First-principles data

r²SCAN+rVV10 with HSE06 band edges run on R-3c AlF3(10-14) on P3221 SiO2(01-11) finished: barrier height for holes going from AlF₃ to SiO₂ = -3.36 eV, barrier height for electrons going from SiO₂ to AlF₃ = -0.475 eV
r²SCAN+rVV10 with HSE06 band edges run on Fm-3m HgF2(111) on R-3m RbErS2(0001) (remark: 4f levels left out) finished: barrier height for holes going from HgF₂ to RbErS₂ = -2.43 eV, barrier height for electrons going from RbErS₂ to HgF₂ = -3.11 eV